At the DFT-PBE level, HgZn<sub>7</sub>SeTe<sub>7</sub> (space group Pm) (uniaxial [001] strain of -1%) shows a volume of 29 Å^3/atom.
At the DFT-PBEsol level, SnCd<sub>4</sub>SeTe<sub>4</sub> (space group R3m) shows a volume of 27 Å^3/atom.
According to DFT-r2SCAN, Ba<sub>2</sub>LaCu<sub>3</sub>O<sub>7</sub> (space group Pmmm) (under 5 GPa) has a volume of 13 Å^3/atom.
According to PBEsol+U, CaPbTi<sub>2</sub>O<sub>6</sub> (space group P4/mmm) has a volume of 12 Å^3/atom.